First-principles data

Task: estimate the r2SCAN+rVV10 result for lead oxalate (space group #15).
Answer: mean Pb-site bond distance (CN = 4) 2.486 Å

Q: What does r2SCAN give for Sr2PbO4 (space group P21/m)?
A: The mean Pb-site bond distance (CN = 4) is 2.072 Å.

Task: estimate the r2SCAN result for Pb5Si3 (space group #8).
Answer: mean Pb-site bond distance (CN = 4) 2.811 Å

Task: estimate the PBEsol result for ordered PbSe0.5S0.25Te0.25 (space group #6).
Answer: mean Pb-site bond distance (CN = 4) 2.992 Å